crystal & symmetry & system & method & remark & result & measured \\
\hline
Ba$_{2}$CoB$_{2}$O$_{6}$(100) surface & C2/m, no. 12 & t$_{film}$ = 8.3 Å & PBEsol & not the ground state & largest local spin magnetic moment μ$_{spin}$ 2.472 μB & - \\
KCo$_{2}$Se$_{2}$ & I4/mmm, no. 139 & - & MACE-MPA-0 (machine-learned potential) & - & volume per atom 20.4 Å3/atom & - \\
Hf$_{3}$FeCo$_{2}$ & P-3m1, no. 164 & neutral missing Fe atom (v$_{Fe}$), relative to the pure elements, supercell of 36 atoms & PBEsol & - & E$_{form}$ 1.12 eV & - \\
CoPdGe$_{2}$Si$_{2}$ & R3m, no. 160 & - & r2SCAN+rVV10 & - & volume per atom 15.0 Å3/atom & - \\
Ni$_{2}$VP$_{3}$(110) surface & Pmc2$_{1}$, no. 26 & t$_{film}$ = 9.0 Å & PBEsol & - & work function 5.23 eV & - \\
YRuAl$_{11}$ & P-1, no. 2 & neutral interstitial N (N$_{i}$), relative to the pure elements, supercell of 26 atoms & HSE06 & doubtful: it includes the strain energy of another functional's geometry & E$_{form}$ -1.81 eV & - \\
Ti$_{3}$MnFe$_{2}$ & P4/mmm, no. 123 & - & PBEsol & - & elastic modulus C$_{13}$ 108.3 GPa; elastic modulus C$_{33}$ 391.8 GPa; elastic modulus C$_{44}$ 64.90 GPa; largest local spin magnetic moment μ$_{spin}$ 0.441 μB; ν$_{VRH}$ 0.309 & - \\
ZrTaC2 & P4/nmm & (101) surface, 9.1 Å film & r²SCAN & - & specific surface energy 3.63 J m-2 & - \\
La$_{3}$CoGaS$_{7}$ & P6$_{3}$, no. 173 & neutral missing S atom (v$_{S}$) (site 3 of 3), 24 atoms per supercell & PBEsol & - & total spin magnetic moment of the cell 2 μB; largest local spin magnetic moment μ$_{spin}$ 1.493 μB & - \\
HfTi$_{2}$MoN$_{4}$ & P2/m, no. 10 & - & SOGGA & doubtful: the cell and its end members may not have kept one structure & enthalpy of mixing ΔH$_{mix}$ from the R-3m end members Ti$_{3}$MoN$_{4}$ and Hf$_{3}$MoN$_{4}$ 13.21 meV/atom & - \\
Li$_{2}$SrSiO$_{4}$ & I-42m, no. 121 & neutral missing Sr atom (v$_{Sr}$), 32 atoms per supercell & WC & - & total spin magnetic moment of the cell 2 μB; largest local spin magnetic moment μ$_{spin}$ 0.246 μB & - \\
MnBi$_{2}$S$_{4}$ & I4$_{1}$/amd, no. 141 & substitutional Cr on the Mn site (Cr$_{Mn}$), substituted fraction x = 1/4 & r²SCAN & - & total spin magnetic moment of the cell 1 μB; largest local spin magnetic moment μ$_{spin}$ 4.341 μB & - \\
Cu$_{2}$ZnSiSe$_{4}$ & Pmn2$_{1}$, no. 31 & substitutional In on the Zn site (In$_{Zn}$), substituted fraction x = 1/4 & PBEsol & - & calculated widest gap in the density of states around E$_{F}$ 0.202 eV; calculated occupied-unoccupied gap 0.000 eV & undoped Cu2ZnSiSe4 (wurtz-stannite, Pmn21): band gap 2.2 eV (300 K, indirect) \\
TiIrGe & P-62c & - & TM & - & density of states within about 0.4 eV of the Fermi energy 0.433 states/eV per atom & - \\
Sc$_{2}$Cu$_{2}$Bi & P4/mbm, no. 127 & neutral missing Bi atom (v$_{Bi}$), 30 atoms per supercell & r²SCAN & - & density of states within about 0.4 eV of the Fermi energy 0.578 states/eV per atom & - \\
In2Ga6AsSb7 & Cm & neutral Ga vacancy (site 4 of 6), 48-atom cell & r²SCAN & - & average outward movement of the atoms coordinating the defect site -0.504 Å; max. displacement of host atoms 2.163 Å & - \\
Ta$_{4}$WTe$_{10}$ & Cm, no. 8 & neutral missing Ta atom (v$_{Ta}$) (site 4 of 4), relative to the pure elements, supercell of 45 atoms & mBEEF & doubtful: it includes the strain energy of another functional's geometry & E$_{form}$ 2.78 eV & - \\
Ti$_{2}$NbSn(010) surface & Cmcm, no. 63 & t$_{film}$ = 9.6 Å & r²SCAN & - & specific surface energy 1.73 J m-2 & - \\
ZrNi$_{4}$In & F-43m, no. 216 & substitutional Ga on the In site (Ga$_{In}$), substituted fraction x = 1/4 & mBEEF & doubtful: it includes the strain energy of another functional's geometry & ΔE$_{sub}$ -0.27 eV & - \\
LaCu$_{2}$Sb$_{2}$S$_{2}$O$_{4}$ & Fmmm, no. 69 & substitutional Zn on the Cu site (Zn$_{Cu}$), substituted fraction x = 1/6 & vdW-DF-cx & - & density of states within about 0.4 eV of the Fermi energy 0.297 states/eV per atom & - \\
Hf$_{2}$FePtSb$_{2}$(110) surface & I-42d, no. 122 & t$_{film}$ = 8.8 Å & r²SCAN & - & specific surface energy 1.75 J m-2 & - \\
LaCrCl$_{6}$ & Fm-3m, no. 225 & - & PBEsol+DMFT & - & maximum dynamically screened moment of a d shell in the paramagnetic state 3.028 μB; maximum instantaneous local moment of a d shell 3.186 μB & - \\
Mg5Y & P4/mmm & (101) surface, 16.7 Å film & HSE06 & - & calculated VBM–CBM gap 0.00 eV & - \\
Ti$_{6}$Al$_{2}$C(111) surface & Fm-3m, no. 225 & t$_{film}$ = 14.1 Å & r²SCAN & doubtful & work function 4.24 eV & - \\
Sc6IrSb2 & P-62m & - & PBEsol & - & elastic modulus C$_{33}$ 116.1 GPa; elastic modulus C$_{44}$ 58.66 GPa; ν$_{VRH}$ 0.299; longitudinal sound velocity v$_{l}$ (polycrystalline) 4.786 km/s; polycrystalline transverse sound velocity 2.562 km/s; Debye temperature from elastic wave velocities 305.8 K & - \\
Mg$_{3}$Au$_{2}$In & Pmc2$_{1}$, no. 26 & substitutional Zn on the In site (Zn$_{In}$), substituted fraction x = 1/4 & HSE06 & doubtful & ΔE$_{sub}$ 0.12 eV & - \\
Sc$_{4}$AuAg$_{2}$In & R-3m, no. 166 & neutral missing Ag atom (v$_{Ag}$), 32 atoms per supercell & PBEsol & - & density of states within about 0.4 eV of the Fermi energy 0.931 states/eV per atom & - \\
LiBaP(11-20) surface & P6$_{3}$/mmc, no. 194 & t$_{film}$ = 11.2 Å & HSEsol & - & calculated lowest direct band-gap energy E$_{dir}$ 1.263 eV & - \\
Fe6GaSi & P4/mmm & - & PBEsol & - & elastic modulus C$_{13}$ 187.5 GPa; elastic modulus C$_{33}$ 265.2 GPa; elastic modulus C$_{44}$ 161.9 GPa; largest local spin magnetic moment μ$_{spin}$ 2.541 μB; ν$_{VRH}$ 0.310 & - \\
Rb$_{4}$PtAs$_{2}$ & R-3m, no. 166 & substitutional Sn on the As site (Sn$_{As}$), substituted fraction x = 1/8 & rev-vdW-DF2 & - & density of states within about 0.4 eV of the Fermi energy 0.649 states/eV per atom & - \\
keatite (SiO$_{2}$) & P4$_{3}$2$_{1}$2, no. 96 & substitutional F on the O site (F$_{O}$) (site 1 of 3), substituted fraction x = 1/24 & r2SCAN+rVV10 & doubtful: differences from other cells or methods may come from unequal k-meshes, smearings or other settings & largest local spin magnetic moment μ$_{spin}$ 0.282 μB & - \\
Hf$_{2}$PtNiSi$_{2}$(11-20) surface & R3m, no. 160 & t$_{film}$ = 8.3 Å & HSE12s & - & calculated VBM–CBM gap 0.34 eV & - \\